Calculated properties

amorphous InGaZnO₄ cooled from the melt at 3 K/ps, In atom (bonded to 5 O; 3.90 Å from the defect) at an O vacancy holding two H (charge 0; as two H on metals; the missing O was bonded to 1 In, 1 Ga and 2 Zn; nearest metals Ga at 1.9 Å, Zn at 2.2 Å, In at 2.4 Å, Zn at 2.5 Å and Ga at 3.5 Å); r2SCAN (remark: such values missed their lab check, which had only other elements; a learned potential made the glass); ¹¹⁵In nuclear quadrupole coupling constant (C_Q) -222 MHz; asymmetry parameter η of the electric field gradient tensor 0.82